DFT results

PET-OMat-S (machine-learned potential) predicts that Bi$_2$TeO$_6$ in No. 64 (at 9 GPa) has a volume per atom of 13.0 A^3/atom.
DFT-r2SCAN gives In4GaScN6 in P3 a volume per atom of 14.7 A^3/atom.
DFT-PBEsol gives VMo$_8$ in No. 139 a N(E) within ~0.2 eV of E$_F$ of 0.559 states/eV per atom.
DFT-r2SCAN predicts that Sc$_3$CAs in No. 63 has a volume per atom of 17.3 A^3/atom.
MACE-MPA-0 (machine-learned potential) predicts that Nb$_2$Ni$_3$Si$_4$ in No. 164 has a lowest Γ-point phonon frequency excluding acoustic modes (imaginary reported as negative) of 56.12 cm⁻¹.
r²SCAN+SOC predicts that LiTiSn$_2$O$_6$ in No. 87 has a calculated E$_g$ of 0.00 eV.
PET-MAD-S 1.6 (machine-learned potential) gives ScTa2In4 in I4/mmm a shear modulus (VRH average) of 56.55 GPa, a VRH Young's modulus of 144.2 GPa, an elastic constant C$_{11}$ of 155.1 GPa, an elastic constant C$_{12}$ of 91.95 GPa, an elastic constant C$_{13}$ of 58.06 GPa and an elastic constant C$_{33}$ of 239.1 GPa.
DFT-PBEsol gives nickel(II) selenite in No. 62 (remark: not the ground state) a magnetization M of 0.40 Bohr magnetons per atom.
MACE-MPA-0 (machine-learned potential) gives Ta$_5$WCo$_4$ in No. 123 (on the lattice of Ta5WMo4) a compression modulus of 115 GPa.
rSCAN gives Ag5PO4Se in P4/nmm a calculated smallest valence-to-conduction band gap at the same k-point of 0.960 eV.
DFT-PBEsol predicts that Cs4ZnCdSb2H2 in Pm (-0.5% uniaxial strain along [001]) (remark: doubtful) has a reciprocal of the direction-averaged inverse hole effective mass of 0.392 m₀.
SevenNet-l3i5 (machine-learned potential) predicts that ordered CoPdGe$_{0.5}$Si$_{0.5}$ in No. 99 (remark: without LO-TO splitting) has a top zone-centre optical mode of 450 cm⁻¹.